CaFeP (P4/nmm) | r2SCAN+rVV10 | E_form -0.79 eV atom⁻¹
PbSe₂O₅ (lead diselenite) (#14) | r2SCAN meta-GGA | effective mass of electrons at an angle of 2° to the crystallographic a axis 1.3 m0 | electron effective mass at 2° from the normal to the ab plane 3.9 m0 | effective mass of electrons along the crystallographic b axis 8.2 m0
Sc₆SbSe₅ (#12) | r2SCAN meta-GGA | position of the reflectivity dip 580 nm | minimum reflectance of the dip 15 %
CsZnPO₄ (cesium zinc phosphate) (#33) | r2SCAN meta-GGA | effective hole mass parallel to a 18 m0 | m*h,∥c 21 m0
CaLa2As2 (P4/mbm) | r2SCAN+rVV10 | shear modulus μ 40.4 GPa | modulus of elasticity 99.6 GPa | Poisson ratio (ν) 0.23 | D_calc 5.63 g/cm3 | hydrostatic bulk modulus 62.2 GPa | elastic anisotropy index Aᵁ 0.03
ordered Sr₀.₅Ca₀.₅CuSb (#164) | r2SCAN meta-GGA | average QTAIM charge of Sr 1.42 e | average QTAIM charge of Ca 1.43 e | average QTAIM charge of Cu -0.27 e | average QTAIM charge of Sb -1.16 e
Cs₂YGaCl₆ (#14) | r2SCAN+rVV10 | E_form -2.23 eV atom⁻¹
HfTi2ZnN (P4/mmm) | r2SCAN meta-GGA | imaginary part of the interband dielectric function at 3 eV 16 | imaginary part of the interband dielectric function at 5 eV 6.4
CsReBr₆ (#15) | r2SCAN+rVV10 | DOS(EF) 0.48 per eV per atom
ordered IrSn₀.₂₅Si₀.₇₅ (#6) | r2SCAN meta-GGA | shortest Ir–Si distance 2.37 Å | shortest Ir–Sn distance 2.61 Å
Ba2PrNbO6 (R-3) | r2SCAN meta-GGA (remark: 4f levels left out) | dE_g/dP 19.7 meV/GPa | theoretical hydrostatic deformation potential of the gap (dE_g/dlnV) -2.62 eV | theoretical dE_g^dir/d ln V -3.04 eV | hydrostatic bulk modulus 133 GPa
Eu₂Sc₂Ge₂O (#139) | r2SCAN meta-GGA | mean atomic volume 21.5 Å^3/atom
Zr₉Zn₄O₃ (#194) | r2SCAN meta-GGA | number of 4d electrons per zirconium atom in filled states 3.1 | occupied Zr 4d band center relative to the Fermi level -1.86 eV | number of 3d electrons per zinc atom in filled states 9.9 | occupied Zn 3d band center relative to the Fermi level -7.16 eV | number of 2p electrons per oxygen atom in filled states 4.8 | occupied O 2p band center relative to the Fermi level -7.24 eV
EuAg₄In₈ (#139) | r2SCAN meta-GGA | volume scaling exponent of the magnetic moment 0.00 | hydrostatic bulk modulus 59.8 GPa
V₁₂AlGe₃ (#47) | r2SCAN meta-GGA | mean atomic volume 13.5 Å^3/atom
Na4P2S6 (C2/m) | r2SCAN meta-GGA | stiffness matrix element C46 1.2 GPa